DFT results

Q: What does LAK on r2SCAN geometries give for a Ga atom (bonded to 5 O at 1.88 to 2.16 Å) in amorphous indium gallium oxide with an atomic In:Ga ratio of 1:1 (sample 2, generated by quenching, no defect introduced) (remark: such values missed their lab check; a learned potential made the glass)?
A: The quadrupole coupling C_Q of ⁷¹Ga is -9.8 MHz.

Task: estimate the r2SCAN result for a Ga atom (bonded to 4 O; 3.78 Å from the defect) at interstitial H (charge +1; as a hydroxyl; nearest metals Zn at 2.3 Å, In at 2.6 Å, In at 2.7 Å, In at 2.7 Å and Zn at 3.0 Å) in In-Ga-Zn oxide (amorphous, 5:1:3 metal atomic ratio) (remark: such values missed their lab check; a learned potential made the glass).
Answer: quadrupole coupling C_Q of ⁷¹Ga 12.6 MHz and field-gradient asymmetry η 0.79

Task: estimate the HSE06 on r2SCAN geometries result for a Ga atom (bonded to 4 O; 2.80 Å from the defect) at an O vacancy (charge +2; the missing O was bonded to 1 In, 2 Ga and 1 Zn; nearest metals Ga at 2.3 Å, In at 2.4 Å, Ga at 2.5 Å, Ga at 2.8 Å and Zn at 2.9 Å) in amorphous form of InGaZnO4 (remark: such values missed their lab check; a learned potential made the glass).
Answer: quadrupole coupling C_Q of ⁷¹Ga 13.5 MHz

Q: What does HSE06 on r2SCAN geometries give for a Ga atom (bonded to 5 O; 2.39 Å from the defect) at interstitial H (charge -1; as a hydroxyl; nearest metals Ga at 2.4 Å, Zn at 2.5 Å, In at 3.1 Å, Ga at 3.4 Å and Zn at 3.7 Å) in In-Ga-Zn oxide (amorphous, 1:3:2 metal atomic ratio) (remark: such values missed their lab check; a learned potential made the glass; it may ionize in a larger cell; metals trap two of the electrons, and in HSE06 such forms are almost never as stable as charge +1)?
A: The quadrupole coupling C_Q of ⁷¹Ga is 17.9 MHz.

Task: estimate the LAK on r2SCAN geometries result for a Ga atom (bonded to 4 O; 3.30 Å from the defect) at interstitial H (charge -1; as a hydroxyl; nearest metals Ga at 2.3 Å, Zn at 2.5 Å, Zn at 2.8 Å, Zn at 2.9 Å and Zn at 3.0 Å) in amorphous Ga-Zn oxide (Ga:Zn = 1:1) (remark: such values missed their lab check; a learned potential made the glass; metals trap two of the electrons, and in HSE06 such forms are almost never as stable as charge +1; includes a lasting rearrangement of the glass).
Answer: quadrupole coupling C_Q of ⁷¹Ga -16.8 MHz

Task: estimate the HSE06 on r2SCAN geometries result for a Ga atom (bonded to 5 O; 3.46 Å from the defect) at interstitial H (charge -1; as H on metal; nearest metals Ga at 1.5 Å, Ga at 1.9 Å, Ga at 2.9 Å, Ga at 3.2 Å and Ga at 3.3 Å) in amorphous Ga2O3 (remark: such values missed their lab check; a learned potential made the glass; usually not the lowest form at this charge).
Answer: quadrupole coupling C_Q of ⁷¹Ga -20.9 MHz

Q: What does LAK on r2SCAN geometries give for a Ga atom (with a share of the trapped electrons; neighbours O at 1.79, 1.85, 1.87 and 1.93 Å; nearest metal In at 3.05 Å; 2.28 Å from the defect) at an O vacancy (charge 0; the missing O was bonded to 2 In, 1 Ga and 1 Zn; nearest metals Zn at 1.8 Å, In at 1.8 Å, Ga at 2.3 Å, In at 2.6 Å and Zn at 3.3 Å) in In-Ga-Zn oxide (amorphous, 1:3:6 metal atomic ratio) (remark: such values missed their lab check; a learned potential made the glass; it may ionize in a larger cell)?
A: The quadrupole coupling C_Q of ⁷¹Ga is 31.8 MHz and the field-gradient asymmetry η is 0.44.

Task: estimate the LAK on r2SCAN geometries result for a Ga atom (bonded to 4 O; 2.55 Å from the defect) at interstitial H (charge +1; as a hydroxyl; nearest metals Ga at 2.3 Å, Ga at 2.4 Å, Ga at 2.5 Å, In at 3.1 Å and In at 3.2 Å) in amorphous In-Ga oxide (In:Ga = 1:5) (remark: such values missed their lab check; a learned potential made the glass).
Answer: quadrupole coupling C_Q of ⁷¹Ga -13.8 MHz

Q: What does r2SCAN with semicore states give for a Ga atom (bonded to 5 O at 1.85 to 1.97 Å) in In-Ga-Zn oxide (amorphous, 2:3:1 metal atomic ratio) (sample 2, generated by quenching, no defect introduced) (remark: such values missed their lab check; a learned potential made the glass; the sign means little, as η is near 1)?
A: The quadrupole coupling C_Q of ⁷¹Ga is 9.8 MHz.

Task: estimate the HSE06 on r2SCAN geometries result for a Ga atom (with a share of the trapped electrons; neighbours O at 1.94, 1.97, 1.97 and 2.09 Å; nearest metal Ga at 2.41 Å; 2.52 Å from the defect) at interstitial H (charge -1; as a hydroxyl; nearest metals Ga at 2.5 Å, Ga at 2.5 Å, Zn at 2.9 Å, Ga at 3.0 Å and Ga at 3.2 Å) in amorphous gallium zinc oxide with an atomic Ga:Zn ratio of 2:1 (remark: such values missed their lab check; a learned potential made the glass; metals trap two of the electrons, and in HSE06 such forms are almost never as stable as charge +1; includes a lasting rearrangement of the glass; the sign means little, as η is near 1).
Answer: quadrupole coupling C_Q of ⁷¹Ga 29.5 MHz and field-gradient asymmetry η 0.98

Task: estimate the HSE06 on r2SCAN geometries result for a Ga atom (bonded to 4 O; 2.96 Å from the defect) at interstitial H (charge -1; as a hydroxyl; nearest metals Ga at 2.5 Å, Ga at 2.6 Å, Ga at 2.9 Å, Ga at 3.0 Å and Zn at 3.2 Å) in In-Ga-Zn oxide (amorphous, 1:2:1 metal atomic ratio) (remark: such values missed their lab check; a learned potential made the glass; metals trap two of the electrons, and in HSE06 such forms are almost never as stable as charge +1).
Answer: quadrupole coupling C_Q of ⁷¹Ga 18.9 MHz

Q: What does HSE06 on r2SCAN geometries give for a Ga atom (bonded to 5 O; to 4 O without the defect; 3.90 Å from the defect) at an O vacancy (charge 0; the missing O was bonded to 2 In and 1 Ga; nearest metals Ga at 1.6 Å, In at 1.7 Å, In at 2.2 Å, Zn at 3.8 Å and In at 3.9 Å) in amorphous In-Ga-Zn oxide (In:Ga:Zn = 2:1:1) (remark: such values missed their lab check; a learned potential made the glass)?
A: The quadrupole coupling C_Q of ⁷¹Ga is 26.8 MHz.